When YAu2Tl (Fm-3m, #225) is calculated with DFT-r2SCAN, the softest optical mode frequency at q = 0 (negative if unstable) is 67.26 1/cm.
When IrCo3Si4 (R3, #146) is calculated with SevenNet-l3i5 (machine-learned potential), the softest optical mode frequency at q = 0 (negative if unstable) is 104.3 1/cm.
When Na3As-type Li3P is calculated with DFT-PBEsol, the softest optical mode frequency at q = 0 (negative if unstable) is 132.3 1/cm and the mean electronic dielectric constant ε∞ is 7.009.
We ran DFT-PBE on δ-TiH2 (Fm-3m) and found that its softest optical mode frequency at q = 0 (negative if unstable) is 1108 1/cm.
We ran PW91 on a sheet of CoCl2 (-1.5% uniaxial strain along the shortest lattice vector) and found that its softest optical mode frequency at q = 0 (negative if unstable) is 152.3 1/cm.
We ran PET-OMat-S (machine-learned potential) on In3GaAl2N6 (P3m1, #156) and found that its softest optical mode frequency at q = 0 (negative if unstable) is 56.49 1/cm.
When CdSb4Te7 (P-3m1) is calculated with rVV10, the softest optical mode frequency at q = 0 (negative if unstable) is 18.68 1/cm.
When LaBi2O4Cl (P4/mmm, #123) ([110]–[001] shear strain: +1.5%) is calculated with PET-OMat-S (machine-learned potential), the softest optical mode frequency at q = 0 (negative if unstable) is 46.66 1/cm.
We ran DFT-PBE on Sr2TiSnO6 (I4/m) (at 2 GPa) and found that its softest optical mode frequency at q = 0 (negative if unstable) is -43.33 1/cm, its mean electronic dielectric constant ε∞ is 4.970, its directionally averaged long-wavelength refractive index is 2.229 and its birefringence (ne − no) is 0.018.
When MgY2Se4 (P-6m2, #187) is calculated with DFT-PBE, the softest optical mode frequency at q = 0 (negative if unstable) is 32.00 1/cm, the mean electronic dielectric constant ε∞ is 5.565 and the directionally averaged long-wavelength refractive index is 2.359.
When SnGeO2 (P4/nmm, #129) (+3% equibiaxial strain in (001)) is calculated with r2SCAN+rVV10, the softest optical mode frequency at q = 0 (negative if unstable) is -129.1 1/cm.
We ran MACE-MPA-0 (machine-learned potential) on Ru2PdNiSi4 (Pm, #6) and found that its softest optical mode frequency at q = 0 (negative if unstable) is 103.3 1/cm.